First-principles data

formula	symmetry	case	functional	remark	result
protonation of adsorbed acac by HCOOH* to form Hacac* and HCOO* on Ru(0001)	-	Hacac: acetylacetone (enol), acac: acetylacetonate	r2SCAN+rVV10//rev-vdW-DF2	the same calculation in rev-vdW-DF2 missed its lab check; the top lies below the separated reactants or products	energy barrier measured from the isolated adsorbed reactants -0.15 eV
InGaZnO4 (R3m) with Ce on 25% of the In sites (3.1×10²¹ cm⁻³)	-	crystal with Ga and Zn in separate layers, periodic array of neutral dopants, at the undoped r2SCAN lattice, no spin-orbit coupling	HSE06 on r2SCAN geometries	not checked against measurements	net magnetic moment per dopant 1 μB; magnetic moment of the cerium atom 0.93 μB; magnetic moment on the nearest neighbors of Ce -0.02 μB
alpha-Al2O3	R-3c	interstitial Pt, in its lowest form at each charge	DD-r2SCAN	not checked against measurements	minimum principal component of the elastic dipole tensor, charge state +2, Fermi level at the valence band maximum (positive for expansion) 18.7 eV; elastic dipole tensor, middle principal component, q = +2, EF at VBM, positive if the defect expands the lattice 24.0 eV; largest principal value of the elastic dipole tensor in charge state +2 with the Fermi level at the VBM (positive for lattice expansion) 60.2 eV
amorphous SiO2 with 4.1 OH/nm²	-	reaction [C5H9O2]* + Mo(CO)6 → [C5H9O2]Mo(CO)5* + CO at a full inhibitor layer of pivalic acid (bound by tBuCOOH + OH* → C5H9O2* + H2O; 2.8 per nm²), less one molecule per cell,, cell footprint 1.45 nm²	r2SCAN+rVV10	an unconfirmed saddle; one patch of a glass that a learned potential made; the slab has a lower form	atoms-in-molecules (AIM) charge of the reacting O atom at the transition state -1.25 e; atoms-in-molecules (AIM) charge of the reacting Mo atom at the transition state 1.46 e; atoms-in-molecules (AIM) charge of the reacting C atom at the transition state 1.15 e